DFT results

Calculations on Ag on Ba's site in rhombohedral BaTiO3 (R3m) (with the pure elements as reservoirs) with HSE06 (remark: not checked against measurements) yield a formation energy with the Fermi level at midgap of 6.66 eV, a thermodynamically stable charge state at E_F = E_VBM + E_g/2 of -1 e, an E_f(q = +1, E_F = E_VBM) of 6.89 eV and an E_f(q = -1, E_F = E_VBM) of 8.74 eV.